Simulation summary

C8K6Mg5O24 in R-3 was studied in r²SCAN+rVV10, where its energy of formation equals -2.11 eV per atom.
trichloromethane in Pnma was studied in r²SCAN+D4, where its energy of formation equals -0.33 eV per atom.
Cu2PtCl6 in C2/m was studied in r²SCAN+rVV10, where its energy of formation equals -0.70 eV per atom.
Within r2SCAN, CMoTa in Pca21 is found to have an energy of formation of -0.43 eV per atom.
MgNiTc2O6 in R3 was studied in r²SCAN+U, where its energy of formation equals -1.90 eV per atom.
Within r²SCAN+U, ferrous oxide in I4/mmm is found to have an energy of formation of -1.42 eV per atom. Experiment gives FeO (Fm-3m) a formation enthalpy of -271.9 kJ/mol, or -1.409 eV/atom (298 K).
Mn2O8V5 in C2/m was studied in r²SCAN+U, where its energy of formation equals -2.19 eV per atom.
AsCaK in P63/mmc was studied in HSEsol, where its energy of formation equals -0.86 eV per atom.
Co4Ge4Sc3 in Immm was studied in r2SCAN, where its energy of formation equals -0.58 eV per atom.
Within r2SCAN, NbO2Ti in P4mm is found to have an energy of formation of -2.46 eV per atom.
Within r2SCAN, B5MnTa4 in Cmcm is found to have an energy of formation of -0.77 eV per atom.
Cl3GeTl in P63mc (no spin) was studied in r2SCAN, where its energy of formation equals -1.00 eV per atom.